{"compound": "CaHg2", "space_group": "Imma", "method": "PBEsol", "lowest zone-center optical phonon frequency (negative if imaginary) [cm-1]": 13.04}
{"compound": "TiInSb", "space_group": "P4/nmm", "method": "PBEsol", "compression modulus [GPa]": 89}
{"compound": "Hf2PdAg", "space_group": "P4/mmm", "system": "on the lattice of Lu2PdAg", "method": "MACE-MPA-0 (machine-learned potential)", "remark": "without LO-TO splitting", "highest Γ-point phonon frequency [cm-1]": 92}
{"compound": "TaNbW8Mo2", "space_group": "P-1", "method": "r2SCAN+SOC", "N(E) within ~0.4 eV of E_F [states/eV per atom]": 0.372}
{"compound": "ScGa4AlP6", "space_group": "P3m1", "method": "r2SCAN", "volume [Å³ per atom]": 21.2}
{"compound": "InAl3BAs5", "space_group": "R3m", "method": "GFN1-xTB (tight binding)", "remark": "without LO-TO splitting", "highest Γ-point phonon frequency [cm-1]": 603}
{"compound": "TiZrSn2As2", "space_group": "P4mm", "system": "on the lattice of TiZrSn2Sb2", "method": "HSE06", "theoretical E_g [eV]": 0.00}
{"compound": "ordered Be2Zr0.5Ti0.5", "space_group": "Immm", "system": "+1% biaxial strain in the (001) plane, other dimensions held", "method": "PET-MAD-S 1.6 (machine-learned potential)", "remark": "without LO-TO splitting", "highest Γ-point phonon frequency [cm-1]": 601}
{"compound": "Ta2ZnGa3", "space_group": "R-3m", "method": "r2SCAN", "volume [Å³ per atom]": 15.0}
{"compound": "Pb2SnF8", "space_group": "C2/m", "method": "HSE06", "volume [Å³ per atom]": 17.2}
{"compound": "SrTiPt2Ga", "space_group": "I-4m2", "system": "-0.5% biaxial strain in the (001) plane", "method": "r2SCAN", "lowest zone-center optical phonon frequency (negative if imaginary) [cm-1]": 94.99}
{"compound": "HfPtS4", "space_group": "P-3m1", "system": "on the lattice of HfZrS4", "method": "r2SCAN+D3(BJ)", "average nearest-neighbor distance [Å]": 2.479, "average of the 6 shortest interatomic distances from the Pt site [Å]": 2.414}
{"compound": "3R-copper aluminum dioxide", "system": "-3% biaxial strain in the (11-20) plane", "method": "r2SCAN", "strain energy E_s [meV/atom]": 31.16, "mean in-plane normal stress in the tension-positive convention [GPa]": -17.17}
{"compound": "GeSi2", "space_group": "P-3m1", "system": "at 0.5 GPa", "method": "ωB97X", "theoretical minimum direct band gap [eV]": 6.189}
{"compound": "BSiAsN4", "space_group": "R3", "method": "PBEsol", "hole eff. mass (directional harmonic avg.) [mₑ]": 1.273, "G_H [GPa]": 62.13, "Young's modulus (Voigt–Reuss–Hill average) [GPa]": 167.9, "C11 [GPa]": 377.2, "C12 [GPa]": 107.9}
{"compound": "ditungsten nitride", "space_group": "P6_3/mmc", "system": "+1.6% biaxial strain in the (0001) plane", "method": "HSE06", "theoretical E_g [eV]": 0.00}